DFT results

formula; symmetry; case; theory; remark; result
Ag1 Al1 Ge1 S4; I-4; neutral V_Ge, calculated in a cell of 35 atoms; HSE; -; "calculated largest gap near EF 3.075 eV; calculated E_LUMO − E_HOMO 3.075 eV"
Co-Cu-Al compound Co₃CuAl₄; P2/m; (110) surface, thickness t = 11.5 Å; HSE; doubtful: it includes the strain energy of another functional's geometry; specific surface energy 1.98 J/m^2
Hg2 Si1 Te4; I-42m; (101) surface, thickness t = 11.1 Å; HSE; -; electron affinity χ 3.84 eV
Mg-Rh-Cu-In compound Mg₃RhCu₂In₃; -; (10-10)-oriented slab, ~13 Å thick, indexed on the ordered crystal's axes; HSE; -; WF 4.05 eV
Pu-Ru compound PuRu; Pm-3m; (110) surface, thickness t = 7.0 Å; GGA-PBEsol; doubtful; "average distance from each atom to its closest neighbor 2.745 Å; slab thickness d between the centres of the outermost atoms 4.950 Å; shortest interatomic distance d_min 2.585 Å"
Zr₂Ta₃C₅ (zirconium tantalum carbide); C2/m; -; r²SCAN+SOC; -; density of states N(E) averaged over approximately EF ± 0.4 eV 0.263 states/eV per atom
TiCl₃ (titanium chloride); C2/c; nanosheet, 1 ML; r²SCAN; -; maximum local spin moment 0.878 Bohr magnetons
Co1 Cu2 O2 Se2 Sr2; I4/mmm; (100) surface, thickness t = 5.8 Å; r²SCAN; -; WF 3.38 eV
YbMgGe (ytterbium magnesium germanide); Pnma; neutral V_Ge, calculated in a cell of 24 atoms; r²SCAN; -; "average nearest-neighbor outward relaxation at the defect site 0.010 Å; maximum displacement of a host atom from its unrelaxed position 0.083 Å"
La-Pt-Cu-Al compound La₂PtCu₃Al₄; P-4m2; Cd_Al (site 2 of 3), sublattice concentration 1/16; GGA-PBEsol; -; energy of substitution 0.69 eV
Na2ThF6; P-31m; (11-20) surface, 8.4 Å film; HSE12+SOC; doubtful: it includes the strain energy of another functional's geometry; specific surface energy 0.54 J/m^2
Br2 Cl4 K2 Mn1; I4/mmm; -; GGA-PBEsol; -; maximum local spin moment 2.820 Bohr magnetons
RbSrCl₃ (rubidium strontium chloride); Pnma; (001) surface, thickness t = 7.6 Å; rev-vdW-DF2; -; calculated minimum vertical band gap 4.303 eV
ZnInPSe; R3m; -; WC; -; cell volume per atom 24.5 Å3/atom
AuNbS₃ (gold niobium sulfide); P2₁/m; -; HSE06+D3; -; calculated bandgap 0.64 eV
Ni-Co-Pt compound Ni₆Co₅Pt; Pm; -; HSE; -; magnetic moment 1.29 μ_B/atom